Compound & System & Functional & Shortest Nb–F bond length (central atom to ligand) [angstrom] & Longest center-to-ligand Nb–F distance [angstrom] & Distance between the niobium and phosphorus atoms [angstrom] & Narrowest F–Nb–F angle [°] & Largest F–Nb–F bond angle [°] & Smallest F–Nb–P bond angle [°] \\
\hline
gaseous NbF5(PMe3)⁻ & doublet, anion of: pentafluoro(trimethylphosphine)niobium & ωB97X-D3(BJ) & 1.922 & 1.999 & 2.616 & 90 & 178 & 76 \\